Within PBE0-D3(BJ)//ωB97X-D3(BJ), the gas-phase dissociative electron attachment e⁻ + TaF4(NiPr2) → TaF4 + NiPr2⁻ (remark: not checked against measurements) is found to have a thermochemical threshold Eth(0 K) of 3.06 eV.
Within PBE0-D3(BJ)//ωB97X-D3(BJ), the gas-phase dissociative ionization e⁻ + NiCl2(tmeda) → NiCl2⁺ + tmeda + 2 e⁻ (tmeda: tetramethylethylenediamine) (remark: not checked against measurements; a ground state's spin is unsure) is found to have a thermochemical threshold Eth(0 K) of 13.59 eV.